Calculated properties

MACE-MPA-0 (machine-learned potential) predicts that GeO2 [#205] has an energy relative to the rutile structure of 220.5 meV/atom.

WC predicts that cotunnite-type MgH2 has an energy relative to the rutile structure of 35.25 meV/atom.

SCAN predicts that cubic TiO2 [#225] (remark: doubtful: it includes the strain energy of another functional's geometry) has an energy relative to the rutile structure of 263.1 meV/atom.